First-principles data

Formula, Symmetry, Functional, ΔH_f [eV/atom]
orthorhombic YCo intermetallic, Pnma, r²SCAN, -0.09
tetragonal Rh2FeGa intermetallic, I4/mmm, r²SCAN, -0.55
tetragonal scandium cobalt carbide (ScCoC2), P4/nmm, r²SCAN, -0.35
rhombohedral Zr3N4 (trizirconium tetranitride), R-3m, GGA-PBEsol, -1.58
orthorhombic zirconium tantalum gallium carbide (Zr3Ta2Ga3C), Cmcm, r²SCAN, -0.57
tetragonal manganese iron vanadium nitride (Mn15FeV4N20), P4/m, r²SCAN, -0.67
orthorhombic zirconium aluminum telluride (Zr6AlTe), Cmcm, r²SCAN, -0.38
Ba2CaZn2, I4/mmm, r²SCAN, -0.15
monoclinic MgNa2SiO4, Pc, HSE06, -2.54
Zr2SiN4, Fd-3m, r2SCANh, -1.33
monoclinic ytterbium scandium zirconium sulfide (YbSc2ZrS6), C2/m, r2SCAN+rVV10, -2.17
triclinic ThP2O7 (thorium diphosphate), P-1, HSEsol, -2.98